Calculated properties

Formula; Symmetry; Case; Functional; Remark; Density-of-states mass of the electrons in HSE06 [mₑ]
FeSi2O6; C2/c; carriers: electrons; HSE06 with spin-orbit coupling where it matters, at 300 K; without spin-orbit coupling; 25.60